Calculated properties

In₂GaPSb₂ [#44] by PET-OMat-S (machine-learned potential) → mean atomic volume 30.7 Å^3/atom
ZrTa₂N₃ [#12], uniaxial strain ε = -0.75% along [001] by PET-OMat-S (machine-learned potential) → mean atomic volume 11.2 Å^3/atom
ordered Si₀.₅Ge₀.₅ [#194], external pressure of 4.5 GPa by DFT-LDA → density of states at the Fermi level 0.313 states/eV per atom
ordered Sn₀.₅Si₀.₅C [#156] by HSE06@PBE → calculated band gap 1.61 eV
ordered Ge₀.₁₂₅Si₀.₈₇₅ [#8] by DFT (PBEsol) → mean atomic volume 20.4 Å^3/atom
TiReS₂Se₂ [#187] by rev-vdW-DF2 → mean atomic volume 19.8 Å^3/atom
NaFeP2O7 [P21] by PBE+U → calculated gap between occupied and unoccupied bands at the sampled k-points (may overestimate the band gap, reported as 0 below 0.1 eV) 2.73 eV
NiZn₅O₆ [#156], (0001) plane strained biaxially by +2% by DFT (PBEsol) → calculated band gap 0.00 eV
Ru3CoAl6 [P3m1] by AM05 → N(E) within ~0.2 eV of EF 0.504 states/eV per atom
In₂Ga₃AlN₆ [#156] by GFN1-xTB (tight binding) → bulk modulus K 90 GPa
GeSnS3Se [P3m1], -4.5% biaxial strain in the (0001) plane by PET-MAD-S 1.6+D3(BJ) (machine-learned potential) → total energy per atom referenced to zero strain 50.82 meV atom⁻¹, ⟨σ∥⟩ (tension positive) -8.824 GPa
Ge2BiSbTe5 [P1], P1 order with 44% unlike pairs by MACE-MPA-0 (machine-learned potential) → mean atomic volume 33.2 Å^3/atom
Ca2SeSO6 [Pmn21], +2.4% biaxial strain in the (001) plane by DFT (PBEsol) → calculated minimum direct band gap 4.228 eV
InGaAlP3 [P3m1], +1.2% shear strain between [1-100] and [0001] by DFT-LDA → conduction-band effective mass 0.11 m₀
Sn₂WTeS₈ [#25] by DFT (r2SCAN) (remark: doubtful: the cells may differ in a second way, such as a distortion that only some of them made, so their differences needn't come from the stated change) → N(E) within ~0.4 eV of EF 0.272 states/eV per atom
ScGa₂AlO₆ [#8], +4.5% biaxial strain in (001), no Poisson relaxation by DFT-LDA → conduction-band effective mass 0.34 m₀